compound; symmetry; functional; result
Na2Gd2Ti3O10; I4/mmm; r2SCAN+U; lowest Γ-point optical vibrational wavenumber -104 cm^-1
orthorhombic Gd2TiO5; -; r2SCAN+U; lowest Γ-point optical vibrational wavenumber 72 cm^-1
Si2ON2; Cmc21; r2SCAN+rVV10; "lowest Γ-point optical vibrational wavenumber 191 cm^-1; frequency of the highest optical mode at the Γ point (LO–TO splitting included) 1228 cm^-1"
SrLaFeSnO6; P21; r2SCAN+U; lowest Γ-point optical vibrational wavenumber 90 cm^-1
CoMnV4O12; C2; r2SCAN+U; lowest Γ-point optical vibrational wavenumber 75 cm^-1
Er2ZnGe4; Amm2; r2SCAN+rVV10; "lowest Γ-point optical vibrational wavenumber -88 cm^-1; highest Γ-point phonon frequency without LO–TO splitting 286 cm^-1"
Sc2V3O8; C2/m; DFT (r2SCAN); lowest Γ-point optical vibrational wavenumber 183 cm^-1
CaF2; Fm-3m; r2SCAN+rVV10; "lowest Γ-point optical vibrational wavenumber 271 cm^-1; frequency of the highest optical mode at the Γ point (LO–TO splitting included) 482 cm^-1"
Li2Al2CrSbO8; Cm; r2SCAN+U; lowest Γ-point optical vibrational wavenumber 129 cm^-1
LiFeGe2O6; C2/c; r2SCAN+U; lowest Γ-point optical vibrational wavenumber 86 cm^-1
AlTi2O5; Cmc21; r2SCAN+U; lowest Γ-point optical vibrational wavenumber 142 cm^-1
KNa2GdBr6; R3; r2SCAN+rVV10; lowest Γ-point optical vibrational wavenumber 44 cm^-1
β-Ni2P2O7; -; r2SCAN+U; lowest Γ-point optical vibrational wavenumber 93 cm^-1
zinc-blende MgS; -; r2SCAN+rVV10; "lowest Γ-point optical vibrational wavenumber 340 cm^-1; frequency of the highest optical mode at the Γ point (LO–TO splitting included) 437 cm^-1; average polar-mode frequency ⟨ω⟩ 340 cm^-1"
Dy2VO5; Pnma; r2SCAN+U; lowest Γ-point optical vibrational wavenumber 74 cm^-1
Sr2Mn(OH)6; P21/c; r2SCAN+U; lowest Γ-point optical vibrational wavenumber 83 cm^-1
MnFeGaO4; Imma; r2SCAN+U; lowest Γ-point optical vibrational wavenumber 126 cm^-1
GaSCl; Pca21; r2SCAN+rVV10; "lowest Γ-point optical vibrational wavenumber 59 cm^-1; frequency of the highest optical mode at the Γ point (LO–TO splitting included) 429 cm^-1; static dielectric constant perpendicular to the layers 4.42"
Gd3ScO6; Cmc21; DFT (r2SCAN); lowest Γ-point optical vibrational wavenumber 75 cm^-1
Mg2HgS3; Fdd2; r2SCAN+rVV10; "lowest Γ-point optical vibrational wavenumber 28 cm^-1; frequency of the highest optical mode at the Γ point (LO–TO splitting included) 410 cm^-1; average polar-mode frequency ⟨ω⟩ 99 cm^-1"
Ra2Mn(OH)6; P21/c; r2SCAN+U; lowest Γ-point optical vibrational wavenumber 47 cm^-1
Li4FeSbO6; C2; r2SCAN+U; lowest Γ-point optical vibrational wavenumber 130 cm^-1
LaSbS3; P21/c; r2SCAN+rVV10; "lowest Γ-point optical vibrational wavenumber 27 cm^-1; frequency of the highest optical mode at the Γ point (LO–TO splitting included) 369 cm^-1; average polar-mode frequency ⟨ω⟩ 59 cm^-1"
BaCa2RhO5; Immm; DFT (r2SCAN); lowest Γ-point optical vibrational wavenumber 75 cm^-1